DFT results

- AgCuGaInTe4 (I-4, tetragonal), Hg atom occupying a Ga lattice site, 20% Hg doping: r2SCAN lattice constant a 6.290 Å, lattice constant c 12.42 Å, mean distance from the doped site to its 4 nearest neighbours 2.812 Å, change in volume per atom 0.726 %
- Br4CrLi (P2/m, monoclinic), isolated sheet, 2 monolayers: rVV10 hole mass (harmonic mean over directions) 0.933 m_e, largest spin moment on one atom 2.877 μB
- AgAsIn2Se2 (I-4m2, tetragonal): PET-OMAD-S (machine-learned potential) bulk modulus 52 GPa
- F12MnTa2, isolated sheet: HSEsol ionization potential 9.15 eV